amorphous Al2O3 with 7.2 F/nm², reaction Al* + F* + Al(CH3)3(g) → Al(CH3)* + AlF(CH3)2(g) at a top Al atom (originally bonded to 2 O and 2 F), periodic surface cell, 1.11 nm² in area; r2SCAN+rVV10 (remark: not checked against measurements; one patch of a glass that a learned potential made; the surface is metastable, as it has a lower form); reaction energy of the ligand's uptake -0.26 eV